BaCu₂AlSe₄ (space group I222) was studied in r²SCAN+rVV10, where its mean Bader effective charge QB of Ba equals 1.46 e, its mean Bader effective charge QB of Cu equals 0.43 e, its mean Bader effective charge QB of Al equals 2.23 e and its mean Bader effective charge QB of Se equals -1.14 e.
LiScGeSe3 (space group P21/m) was studied in r²SCAN+rVV10, where its average electron effective mass equals 0.90 m_0.
Rb₂CoPd₂S₄ (space group Fmmm) was studied in r²SCAN+rVV10, where its AFM ordering temperature (TN) equals 9.2 K, its magnetic transition temperature from mean-field theory (MFT) equals 14 K, its TCW equals -12 K, its bandwidth of the spin-wave dispersion equals 7.4 meV, its maximum magnon velocity v_max equals 5.1 km s⁻¹ and its slowest spin-wave velocity vsw equals 2.2 km s⁻¹.
RaPd₂S₄ (space group P2₁/m) was studied in r²SCAN, where its hole eff. mass (20° from ab-plane normal) equals 1.4 m_0, its mh* (∥ b) equals 2.8 m_0 and its m* of holes at 20° from the a-axis equals 3.2 m_0.
Sc₆Sb₂Te₃Se (space group C2/m) was studied in r²SCAN, where its ΔEf equals -1.33 eV per atom.
GaNb4Te4Se4 (space group F-43m) was studied in r²SCAN+rVV10, where its onset of opposite-spin states below the top of the valence band equals 0.17 eV and its spin splitting between the conduction band edges equals 0.06 eV.
Within r²SCAN, Sc₂Co₅InSi₂ (space group P4/mbm) is found to have an In quadrupolar coupling magnitude of 90.5 MHz, a highest ν_NQR(In) of 14.9 MHz, a principal EFG component Vzz at the Si site of 0.83 ×10²¹ V/m² and an asymmetry parameter of the electric field gradient at Si of 0.50.
Within r²SCAN, Pd9Pt2Bi (space group P4/mmm) is found to have a local magnetic moment on Pt of 0.38 μ_B.
Ca₃Pt₂Ga₉ (space group Immm) was studied in r²SCAN, where its R at λ = 450 nm equals 56 %, its R at λ = 550 nm equals 60 %, its R at λ = 633 nm equals 60 % and its R at λ = 650 nm equals 61 %.
BiMgGa₂O₆ (space group C2/c) was studied in HSE06, where its calculated band gap equals 0.81 eV.
Within r²SCAN+rVV10, Fr₂US₃ (space group C2/m) is found to have a m*h,a of 2.0 m_0 and a hole effective mass perpendicular to the ab plane of 33 m_0.
CeCuTeS (space group P21/c) was studied in r²SCAN, where its cerium 5d occupation number per atom equals 1.9, its cerium 4f occupation number per atom equals 1.2, its DOS-weighted average of E − E_VBM over occupied Ce 4f states equals -0.43 eV, its copper 3d occupation number per atom equals 9.8, its DOS-weighted average of E − E_VBM over occupied Cu 3d states equals -2.69 eV and its tellurium 5s occupation number per atom equals 1.7.
Within HSE06, MoSCl3 (space group C2/c) is found to have a highest Mo on-site moment magnitude within atom-centered spheres of 1.16 μ_B.
Within r²SCAN, CaAu₄Zn₂Ga (space group R3̄m) is found to have an average volume per atom of 18.7 Å^3/atom.
titanium diberyllide (space group Fd3̄m) was studied in r²SCAN, where its mean Bader effective charge QB of Ti equals 0.99 e and its mean Bader effective charge QB of Be equals -0.50 e.
La2LuRhO6 (space group P21/c) was studied in r²SCAN, where its Lu quadrupolar coupling magnitude equals 177 MHz, its highest ν_NQR(Lu) equals 35.7 MHz, its principal EFG component Vzz at the Rh site equals 1.47 ×10²¹ V/m² and its asymmetry parameter of the electric field gradient at Rh equals 0.80.